Simulation summary

Sc3O4 in P2/c by r2SCAN meta-GGA -> calculated bandgap energy 0.0 eV
Cu8Bi in Pmma by r2SCAN meta-GGA -> density 9.41 g/cm^3, formation energy ΔEcp relative to the most competing phases 29 meV/atom, E_coh 3.69 eV/atom, electronic density of states at the Fermi level N(EF) 0.30 per eV per atom
YTa3N6 in P63/m by r2SCAN meta-GGA -> calculated min. direct gap 1.35 eV
Nb2PdSn2 in C2/m by DFT (PBEsol) -> density 9.10 g/cm^3, electronic density of states at the Fermi level N(EF) 0.60 per eV per atom
Cs2NiFeO4 in P2221 by r2SCAN+U -> maximum on-site magnetic moment 3.63 μ_B, spontaneous magnetization 0.00 T, energy gain of the FM state over the most stable alternative spin configuration -339 meV per magnetic atom
Ni2Ir2S5 in Cm by r2SCAN+rVV10 -> maximum on-site magnetic moment 0.98 μ_B, spontaneous magnetization 0.00 T, unsigned degree of spin polarisation at EF 0.00 %
Ge2N in P1 by r2SCAN meta-GGA -> average volume per atom 17 Å^3/atom
CuAg2P in P-1 by the learned potential PET-MAD, at its own relaxed structure and not DFT's -> volume V after geometry optimisation with a machine-learned force field 16.24 Å^3/atom, formation energy ΔEf with structures relaxed and evaluated by a machine-learned interatomic potential 0.002 eV/atom, formation energy with respect to competing phases, with relaxations and energies from the same ML interatomic potential 66 meV/atom
Cu3VS3 in C2/m by r2SCAN+rVV10 -> formation energy from the elements -0.5 eV/atom
LiPdH3 in Pm-3m by r2SCAN meta-GGA -> total magnetic moment per atom 0.0 μB/atom
Ti6IrCu in P-4m2 by r2SCAN meta-GGA (remark: the magnetic order is undecided) -> maximum on-site magnetic moment 0.39 μ_B, spontaneous magnetization 0.00 T, unsigned degree of spin polarisation at EF 0.00 %
Au2RuMoO6 in Pc by r2SCAN meta-GGA -> formation energy from the elements -1.1 eV/atom
Rh2Si2Se in P63/mmc by r2SCAN+rVV10 -> formation energy from the elements -0.6 eV/atom
NiCoSnO5 in P21/c by r2SCAN+U+rVV10 -> formation energy ΔEcp relative to the most competing phases 65 meV/atom
AgBiHg4S3 in P-43m by r2SCAN+rVV10 -> total magnetic moment per atom 0.0 μB/atom
MgSbTe in Pm by r2SCAN+rVV10 -> density 4.65 g/cm^3, formation energy ΔEcp relative to the most competing phases 22 meV/atom, E_coh 3.04 eV/atom, electronic density of states at the Fermi level N(EF) 0.03 per eV per atom
InVO3 in P2/c by r2SCAN+U -> maximum on-site magnetic moment 1.53 μ_B, spontaneous magnetization 0.00 T, energy gain of the FM state over the most stable alternative spin configuration -31 meV per magnetic atom
Ti3Mn in Fm-3m by r2SCAN meta-GGA -> density 4.99 g/cm^3, E_coh 4.38 eV/atom, electronic density of states at the Fermi level N(EF) 0.932 per eV per atom
CaY2O4 in I-42d, (100) surface by r2SCAN meta-GGA (remark: may be polar) -> E_surf 1.8 J/m^2
Ba3Nb2Mo2O12 in I-42d by DFT (PBEsol) -> elastic shear modulus 113 GPa, Young's modulus E 284 GPa
Bi2UO6 in P-3m1 by derived from the RPA on the volume (on r2SCAN's orbitals) -> ρ_RPA 10.03 g/cm^3
ordered Zr0.5Ti1.5Mn3Co in P3m1 by r2SCAN meta-GGA -> total magnetic moment per atom 1.3 μB/atom
NiPd2Zn in I4/mmm by r2SCAN meta-GGA -> total magnetic moment per atom 0.0 μB/atom
CaMnO(SeO3) in Pnma by r2SCAN+U -> formation energy from the elements -2.0 eV/atom
ZnMoN2 in P63mc by r2SCAN meta-GGA -> total magnetic moment per atom 0.0 μB/atom
C26H26O2N10S14 in P-1 by HSE06+D3 -> average volume per atom 12 Å^3/atom
LaTaReO6 in P-4n2 by r2SCAN meta-GGA -> density 8.29 g/cm^3, formation energy ΔEcp relative to the most competing phases 142 meV/atom, E_coh 6.81 eV/atom
Sr3LaWN5 in P21/c by r2SCAN meta-GGA -> average volume per atom 18 Å^3/atom
La2TiAu4O2 in P-1 by r2SCAN meta-GGA -> formation energy from the elements -1.7 eV/atom
Nb3SiC in Cmcm by r2SCAN meta-GGA -> formation energy from the elements -0.7 eV/atom
Ta4O5 in P42/nmc by r2SCAN meta-GGA -> formation energy from the elements -2.4 eV/atom
Y4InN5 in I4/m by r2SCAN meta-GGA -> calculated bandgap energy 1.4 eV